First-principles data

Fe1 Mg1 Rh2 Sc2 in P-3m1 | r²SCAN | B<sub>0</sub> 114 GPa
Ca1 Fe1 La1 O4 in P4/nmm | HSE06 | volume 13.0 Å³ per atom
Fe1 Sn4 Ta1 in P4/nbm | r²SCAN | B<sub>0</sub> 85 GPa
Hf1 In1 Pt1 in F-43m | r²SCAN | ΔH<sub>f</sub> -0.82 eV per atom